| formula | space group | functional | remark | ΔEf [eV/atom] | lab value |
|---|---|---|---|---|---|
| PbSnSSe | R3m, No. 160 | vdW-DF-cx | doubtful: it includes the strain energy of another functional's geometry | -0.6 | - |
| WMo3TeS4Se3 | Pm, No. 6 | LAK | doubtful: it includes the strain energy of another functional's geometry | -0.7 | - |
| MnGaSn | P4/nmm, No. 129 | MACE-MPA-0 (machine-learned potential) | - | -0.1 | - |
| orthorhombic tin monoselenide | Pnma, No. 62 | DFT (LDA) | doubtful: it includes the strain energy of another functional's geometry | -0.4 | formation enthalpy = -88.6 kJ/mol |